| compound | space group | case | functional | remark | relaxation energy (hole capture at charge 0) [eV] |
|---|---|---|---|---|---|
| tetragonal AlTaO₄ | I4₁md, no. 109 | Cl substituting for O, 8b site (0, 0.2, 0.25) | r²SCAN with HSE06 band edges | further charges may be stable | 1.03 |